Calculated properties

Compound  Symmetry  System  Method  Remark  Result
2H-NbSe2  -  iodine incorporated on the selenium sublattice (I_Se), sublattice concentration 1/16  MS0  doubtful: it includes the strain energy of another functional's geometry  substitution energy -0.11 eV
Fe2MnSi  Fm-3m  -  MS0  -  density of states within about 0.4 eV of the Fermi level 0.691 states/eV per atom; spin polarisation near the Fermi level 99.01 %; largest spin moment on one atom 2.475 μB
AlNi2Ti2 (100)  P4/mbm  thickness t = 10.1 Å  DFT (PBEsol)  -  surface energy 2.55 J/m²
Au2Pd2V (110)  I4/mmm  thickness t = 3.9 Å  DFT (PBEsol)  -  surface energy 1.77 J/m²
Y6N5F  C2/m  -  AM05  doubtful: it includes the strain energy of another functional's geometry  energy of formation -2.14 eV per atom
Ag5Pt3  P4/mmm  neutral silver vacancy defect (v_Ag) (site 1 of 3), Pt-rich case, periodic cell with 32 atoms  DFT (PBEsol)  -  defect formation energy 0.90 eV
AlCrGa2O6  R3  neutral gallium vacancy defect (v_Ga) (site 2 of 2), 40-atom supercell  PBEsol+U  -  net spin moment of the cell 8.999 μB; largest spin moment on one atom 2.594 μB
InAl3P3Sb  R3m  -  PET-OMAD-S (machine-learned potential)  -  bulk modulus 68 GPa
MnSb2Sc3Zr3  P-62m  rhenium incorporated on the manganese sublattice (Re_Mn), x_Re = 16.7%  r2SCAN meta-GGA  -  lattice constant a 7.707 Å; lattice constant c 3.949 Å; mean distance from the doped site to its 6 nearest neighbours 2.666 Å; change in volume per atom -0.017 %
FeNi6 (10-11)  R-3  thickness t = 12.3 Å  GAM  doubtful: it includes the strain energy of another functional's geometry  surface energy 2.46 J/m²
Sc3In2GaN6  Amm2  neutral N vacancy (site 6 of 6), 24-atom cell, from the pure elements  vdW-DF3-opt2  doubtful: it includes the strain energy of another functional's geometry  defect formation energy 2.93 eV
Cl2Cs2F2Pb  I4/mmm  -  PET-MAD-S 1.6 (machine-learned potential)  -  bulk modulus 25 GPa
Zr4CN3  P4/mmm  (110) surface, 9.2 Å film  DFT (PBEsol)  -  work function 2.49 eV
SnSi3C2Ge2  P3m1  -  AM05  -  density of states within about 0.4 eV of the Fermi level 0.111 states/eV per atom
Pd7SnP2  Fmmm  Zn substituting for Pd (12-fold site), 1 in 21  r2SCAN meta-GGA  -  density of states within about 0.4 eV of the Fermi level 0.455 states/eV per atom
O7P2Si  P21/c  gallium incorporated on the silicon sublattice (Ga_Si), sublattice concentration 1/4  r2SCAN meta-GGA  -  lattice constant a 4.361 Å; lattice constant b 7.228 Å; lattice constant c 6.346 Å; mean distance from the doped site to its 6 nearest neighbours 1.930 Å; change in volume per atom 3.168 %